According to DFT-PBEsol, the rhombohedral ordered Cd₀.₅Hg₀.₅S₀.₅Te₀.₅ (11-20) surface (R3m) (6.6 Å thick layer) has a ⟨d_NN⟩ of 2.558 Å, an extent of the slab's atomic coordinates along the surface normal of 5.005 Å and a shortest interatomic distance of 2.452 Å. According to DFT-PBE, monoclinic Ru₂CoCuAl₂ (P2/m) has a lattice parameter along the a axis of 4.104 Å, a unit cell dimension b of 3.024 Å, a c of 6.565 Å, a ρ of 8.122 g/cc, a ⟨d_NN⟩ of 2.534 Å and a mean separation ⟨d⟩ between copper and its 8 closest neighbors of 2.541 Å.